PBE run on Li2BaMg2Si2 (space group #166) finished: formation energy per atom = -0.32 eV/atom
PBE run on ScHf3Ni2 (space group #42) finished: formation energy per atom = -0.30 eV/atom
r2SCAN+rVV10 run on Ca2BeCrN4 (space group I-4) finished: formation energy per atom = -1.01 eV/atom
r2SCAN run on ThAuSi (space group #187) finished: formation energy per atom = -0.84 eV/atom